First-principles data

nickel monosilicide (NiSi) (Pnma), randomly distributed H interstitials, N_defects/N_sites = 6.2/100 by r²SCAN on PBEsol geometries → approximate percentage of the projected density of states at E_F on Ni atoms 80 %, approximate percentage of the projected density of states at E_F on Si atoms 20 %, approximate percentage of the projected density of states at E_F on H atoms 0.0 %
trimolybdenum silicide (Mo3Si) (Pm-3n), random distribution of Si on the Mo sublattice, defect-to-lattice-site ratio 6.2:100, corresponding to 8% of the molybdenum positions by r²SCAN on PBEsol geometries → approximate percentage of the projected density of states at E_F on Si atoms 4 %, approximate percentage of the projected density of states at E_F on Mo atoms 96 %